Q: What does r2SCAN meta-GGA give for Rh6MnSc5 (space group Immm, #71)?
A: The shear modulus is 67.0 GPa, the Young's modulus of elasticity is 175 GPa, the Poisson's ratio is 0.31, the ρ is 7.71 g/cm3, the bulk modulus under hydrostatic loading is 153 GPa and the elastic anisotropy (universal index) is 0.02.